Calculated properties

Q: What does DFT-PBE give for monoclinic GaAlO3 [Cm, no. 8] (under +1.2% shear between [001] and [010])?
A: The avg. NN distance rNN is 1.842 Å, the shortest Al–neighbor distance in the first coordination shell is 1.790 Å and the maximum distance from Al to its first-shell neighbors is 2.080 Å.

Task: estimate the DFT-PBEsol result for orthorhombic Y2NBr3 [Ibam, no. 72] (at 1.5 GPa).
Answer: hole effective mass mh* harmonically averaged over directions 0.596 m_0

Q: What does PET-OMat-S (machine-learned potential) give for FeCo3B4 [Pm]?
A: The heat of formation is -0.36 eV/atom.

Task: estimate the PET-MAD-S 1.6 (machine-learned potential) result for CdHgS2 [P3m1] (+2% uniaxial strain along [0001]).
Answer: atomic volume 25.9 Å³ per atom

Q: What does PET-OMAD-S (machine-learned potential) give for tetragonal ZrAgZnC2 [I-4m2, no. 119] (-0.8% (001) biaxial strain) (remark: without LO-TO splitting)?
A: The top zone-centre optical mode is 650 1/cm.

Task: estimate the DFT-HSE06 result for tetragonal In2GaP3 [I-4m2, no. 119].
Answer: calculated min. direct gap 1.702 eV

Task: estimate the DFT-PBEsol result for rhombohedral CdB2HfO6 [R-3, no. 148] (+1.6% (0001) biaxial strain).
Answer: a-axis lattice constant 4.978 Å, length of lattice vector c 15.28 Å, mass density 6.206 g/cc, avg. NN distance rNN 1.552 Å, shortest Cd–neighbor distance in the first coordination shell 2.346 Å and maximum distance from Cd to its first-shell neighbors 2.346 Å

Task: estimate the rigid-ion Morse (force field) result for trigonal TiSi3O8 [P3m1, no. 156].
Answer: atomic volume 18.5 Å³ per atom

Q: What does DFT-PBE give for orthorhombic ordered Hf1.5Zr0.5N [Amm2, no. 38] (-1.5% (100) biaxial strain)?
A: The average DOS within approximately ±0.2 eV of the Fermi level is 0.445 states/eV per atom, the energy difference ΔE with respect to the unstrained lattice is 9.353 meV/atom and the mean biaxial stress (tension positive) is -6.389 GPa.

Q: What does GLLB-SC give for cubic CsAlO2 [Fd-3m, no. 227] (remark: doubtful)?
A: The hole effective mass mh* harmonically averaged over directions is 1.929 m_0.

Q: What does PET-MAD-S 1.6 (machine-learned potential) give for monoclinic ZnGa2S4 [C2, no. 5]?
A: The atomic volume is 21.0 Å³ per atom.

Q: What does PBE+D3 give for rhombohedral Sb2Se3?
A: The calculated energy band gap is 0.00 eV.
In the lab, Sb2Se3 (orthorhombic, Pnma) shows a band gap of 1.2 eV.

Q: What does PBE+D3 give for tetragonal SnMgO2 [P4mm, no. 99] (at 4 GPa)?
A: The calculated min. direct gap is 1.639 eV.

Q: What does DFT-PBE give for tetragonal Na3Cl2Br [I4/mmm, no. 139] (+2% (110) biaxial strain)?
A: The atomic volume is 25.2 Å³ per atom.

Q: What does DFT-PBEsol give for monoclinic HfZr2SiO8 [C2/m, no. 12] ([100] axis strained uniaxially by -2%)?
A: The calculated min. direct gap is 2.620 eV.

Q: What does MACE-MPA-0 (machine-learned potential) give for monoclinic Sc2GeHfO7 [Cm, no. 8]?
A: The heat of formation is -3.16 eV/atom.